AlCo<sub>6</sub>Fe<sub>5</sub>(100) slab in #71, outermost layer AlCo6Fe5, subsurface AlCo6Fe5
functional: DFT-r2SCAN
surface energy: 2.66 J/m²

Cs<sub>2</sub>Hg<sub>3</sub>I<sub>8</sub>·H<sub>2</sub>O(010) slab in #8, outermost layer HgI, subsurface I, from the bulk band edges
functional: DFT-HSE06
ionization potential: 6.79 eV